r²SCAN run on La4SbP2Te (P2/m, #10), on the lattice of La4SbP2Se finished: Debye temperature Θ_D from the average sound velocity = 281.3 K
HSE06 run on Cs2NiIClBr2 (Pm, #6), on the lattice of Cs2PtIClBr2 finished: Debye temperature Θ_D from the average sound velocity = 110.3 K
r²SCAN run on Ta-Mo compound Ta5Mo2 (C2/m, #12) finished: Debye temperature Θ_D from the average sound velocity = 298.6 K
r²SCAN run on B2 FeRh (Pm-3m) finished: Debye temperature Θ_D from the average sound velocity = 416.6 K
r²SCAN run on silver sulfide AgS (C2/c, #15) finished: Debye temperature Θ_D from the average sound velocity = 195.4 K
PBEsol run on YNi2TaO6 (R3), on the lattice of ScNi2TaO6 finished: Debye temperature Θ_D from the average sound velocity = 417.3 K
SevenNet-l3i5 (machine-learned potential) run on HMnOI (Cmc21) finished: Debye temperature Θ_D from the average sound velocity = 230.8 K
r²SCAN run on In2Al4As3Sb3 (P3m1) finished: Debye temperature Θ_D from the average sound velocity = 289.8 K
HSE06 run on Ta-Ga-Al compound Ta4Ga3Al (Pmm2, #25) finished: Debye temperature Θ_D from the average sound velocity = 325.8 K
PBEsol run on Ta-Ag compound TaAg (P4/mmm, #123) finished: Debye temperature Θ_D from the average sound velocity = 234.7 K
PBEsol run on CdTeO4 (Pmn2_1, #31) finished: Debye temperature Θ_D from the average sound velocity = 246.4 K
PBEsol run on Y6O3N2 (C2/m) finished: Debye temperature Θ_D from the average sound velocity = 505.8 K
HSE06 run on K2ZrF4Br2 (I4/mmm) finished: Debye temperature Θ_D from the average sound velocity = 163.3 K
r²SCAN run on americium bromide AmBr2 (P2_1/c, #14) finished: Debye temperature Θ_D from the average sound velocity = 130.2 K
r²SCAN run on nickel tin silicide Ni4SnSi3 (Cmm2, #35) finished: Debye temperature Θ_D from the average sound velocity = 419.6 K
r²SCAN run on lanthanum carbide LaC2 (C2/c, #15) finished: Debye temperature Θ_D from the average sound velocity = 344.0 K